Calculated properties

formula & symmetry & system & theory & calculated band gap [eV] \\
\hline
Ti6NbAlC4 & P-6m2 & - & r2SCAN+D3(BJ)-ATM+SOC & 0.0 \\
ordered BeSn₀.₅Si₀.₅As₂ & No. 82 & under biaxial strain of +0.8% in the (110) plane & DFT (PBEsol) & 0.5 \\
Cu₃SbTe₄ & No. 121 & - & hybrid DFT (HSE06) & 0.0 \\
Ta₃WCo₂ & No. 42 & under biaxial strain of -0.75% in the (001) plane & r2SCAN+rVV10 & 0.0 \\